Computed values

Y6AsPSb4 (Cmmm) was studied in r2SCAN meta-GGA, where its N(E) within ~0.4 eV of E_F equals 0.102 states/eV per atom, its Voigt–Reuss–Hill shear modulus equals 44.87 GPa, its VRH Young's modulus equals 110.6 GPa, its enthalpy of mixing ΔH_mix from the I4/mmm end members Y3PSb2 and Y3AsSb2 equals 0.758 meV per atom, its Poisson's ratio (Hill) equals 0.233 and its longitudinal wave velocity of the polycrystalline aggregate equals 4.800 km/s.
Within DFT (PBEsol), the point defect Ni_Fe in FePt3 (P4/mmm) (1 in every 8 substituted) (remark: doubtful) is found to have a N(E) within ~0.4 eV of E_F of 1.012 states/eV per atom, a degree of spin polarisation around E_F of -7.34 %, a total spin moment m_s of the cell of 5.587 μB and a maximum spin magnetic moment on a single atom of 3.288 μB.
Within rMS-RPBEl, the point defect Bi_Pb in Ti6Pb2O (P-3m1) (1 in every 6 substituted) is found to have a N(E) within ~0.4 eV of E_F of 0.976 states/eV per atom.
Within DFT (PBEsol), the point defect Fe_Ni in CrPt2Ni (I-4m2) (1 in every 8 substituted) is found to have a N(E) within ~0.4 eV of E_F of 1.144 states/eV per atom, a degree of spin polarisation around E_F of -1.61 %, a total spin moment m_s of the cell of 3.369 μB and a maximum spin magnetic moment on a single atom of 2.684 μB.
Ca4SnP (P4/mmm) was studied in HSE06 hybrid DFT, where its N(E) within ~0.4 eV of E_F equals 0.326 states/eV per atom.
Within HSE06 hybrid DFT, LaNiGa3 (I4mm) is found to have a N(E) within ~0.4 eV of E_F of 0.373 states/eV per atom.
V3WMo4 (P4/mmm) was studied in DFT (PBEsol), where its N(E) within ~0.4 eV of E_F equals 0.630 states/eV per atom.
Within mBEEF, TiPdGe (P-62m) is found to have a N(E) within ~0.4 eV of E_F of 0.570 states/eV per atom.
Sr2Au4Ge3As (C222) was studied in BEEF-vdW, where its N(E) within ~0.4 eV of E_F equals 0.385 states/eV per atom.
Co substituting for Pt (10-fold site) in Pt8Al21 (I41/a) (1 in 16) was studied in BLYP, where its N(E) within ~0.4 eV of E_F equals 0.219 states/eV per atom.
Within DFT (PBEsol), a neutral Nb vacancy (next to 4 C and 2 N) in Ti2Nb2CN3 (P4mm) (32-atom cell) is found to have a N(E) within ~0.4 eV of E_F of 0.407 states/eV per atom.
A neutral Tl-on-Cl antisite (site 1 of 2) in AgCuTl2Cl6 (I4/mmm) (30-atom cell) was studied in r2SCAN+SOC, where its N(E) within ~0.4 eV of E_F equals 0.278 states/eV per atom.
A neutral Pd vacancy in Pt3Pd3GeSi2 (P3) (27-atom cell) was studied in HSE06 hybrid DFT, where its N(E) within ~0.4 eV of E_F equals 0.164 states/eV per atom.
Within r2SCAN meta-GGA, the neutral point defect Xe_i in filled skutterudite BaOs4Sb12 (periodic cell with 34 atoms) (remark: doubtful: the cell, or its vacuum, may be too small for this result) is found to have a N(E) within ~0.4 eV of E_F of 0.313 states/eV per atom.
The point defect As_Te (site 4 of 4) in a sheet of ordered Zr0.5Ti0.5SeTe (1 in every 12 substituted) was studied in r2SCAN meta-GGA, where its N(E) within ~0.4 eV of E_F equals 0.210 states/eV per atom.
The point defect Al_Si in LaAuZn2Si (C2) (1 in every 5 substituted) was studied in DFT (PBEsol), where its N(E) within ~0.4 eV of E_F equals 0.409 states/eV per atom.
Within BLYP, the point defect Ag_Rh (5-fold site) in La2MnRh3Sb4 (C222) (1 in every 9 substituted) is found to have a N(E) within ~0.4 eV of E_F of 0.561 states/eV per atom, a degree of spin polarisation around E_F of -5.41 %, a total spin moment m_s of the cell of 11.06 μB and a maximum spin magnetic moment on a single atom of 3.716 μB.
Hf substituting for Zr in ZrTiF6 (R-3m) (1 in 4) was studied in EV93, where its N(E) within ~0.4 eV of E_F equals 0.479 states/eV per atom, its total spin moment m_s of the cell equals 0.000 μB and its maximum spin magnetic moment on a single atom equals 1.508 μB.
The point defect Cd_Ir in L12 TiIr3 (Pm-3m) (1 in every 24 substituted) was studied in OFR2, where its N(E) within ~0.4 eV of E_F equals 0.704 states/eV per atom.
The point defect Co_Rh (12-fold site) in LaSc2Rh9 (C2/m) (1 in every 27 substituted) was studied in HSE06 hybrid DFT, where its N(E) within ~0.4 eV of E_F equals 0.603 states/eV per atom, its degree of spin polarisation around E_F equals 0.36 %, its total spin moment m_s of the cell equals 1.664 μB and its maximum spin magnetic moment on a single atom equals 2.342 μB.
Within rev-vdW-DF2, the point defect Sb_S (site 6 of 7) in NbW3S7Se (P3m1) (1 in every 21 substituted) is found to have a N(E) within ~0.4 eV of E_F of 0.359 states/eV per atom.
Within rMS-RPBEl, the neutral point defect V_In in ordered Zr3In0.5Al0.5 (Pm-3) (periodic cell with 32 atoms) is found to have a N(E) within ~0.4 eV of E_F of 1.154 states/eV per atom.
Within r2SCAN+rVV10, CoNi5S8 (F-43m) is found to have a N(E) within ~0.4 eV of E_F of 0.529 states/eV per atom.
Within rev-vdW-DF2, MgScCu2Ga2 (P-3m1) is found to have a N(E) within ~0.4 eV of E_F of 0.430 states/eV per atom.
CaPdAu (C2/m) was studied in optB88-vdW, where its N(E) within ~0.4 eV of E_F equals 0.369 states/eV per atom.
Within HSE06 hybrid DFT, the point defect Cd_Ga in VRh3Ga2 (P4/mmm) (1 in every 8 substituted) is found to have a N(E) within ~0.4 eV of E_F of 0.420 states/eV per atom.
The neutral point defect Cu_i in MoSi2C3 (P6_3mc) (periodic cell with 48 atoms) was studied in r2SCAN meta-GGA, where its N(E) within ~0.4 eV of E_F equals 0.322 states/eV per atom.
The point defect Ga_Al in Y3AlC3 (Pmma) (1 in every 4 substituted) was studied in DFT (PBEsol), where its N(E) within ~0.4 eV of E_F equals 0.311 states/eV per atom.
Within WC, the point defect Ta_Hf in HfMoGa6 (P4/mmm) (1 in every 4 substituted) is found to have a N(E) within ~0.4 eV of E_F of 0.423 states/eV per atom.
HfPt4Se9Te (P3m1) was studied in rVV10, where its N(E) within ~0.4 eV of E_F equals 0.294 states/eV per atom.
The neutral point defect V_Pd in ZrPdSb (Pnma) (periodic cell with 24 atoms) was studied in DFT-LDA, where its N(E) within ~0.4 eV of E_F equals 0.536 states/eV per atom.
Within rev-vdW-DF2, a neutral vanadium-on-gold antisite in V2MoAu (P4/mmm) (periodic cell with 32 atoms) is found to have a N(E) within ~0.4 eV of E_F of 1.096 states/eV per atom.